Within r2SCAN meta-GGA, MgCu₃H [#221] (spin-orbit: if heavy) is found to have an Allen-Dynes logarithmic average frequency ω_ln (r2SCAN, any SOC correction included) of 26.1 meV, an intrinsic London penetration depth from r²SCAN, with any correction for spin-orbit coupling of 42 nm, an intrinsic coherence length ξ_0 (r²SCAN, SOC-corrected where applicable) of 11 nm, a superconducting gap variation across the Fermi surface (r2SCAN, SOC-corrected where applicable) of 132 % and an electron–phonon coupling constant times mean square phonon energy (r2SCAN, including any spin–orbit correction) of 1670 meV².
SmAc₃Be₄O₁₀ [#1] was studied in r2SCAN meta-GGA (remark: 4f moments left out), where its magnetic moment equals 0.0 μ_B/atom.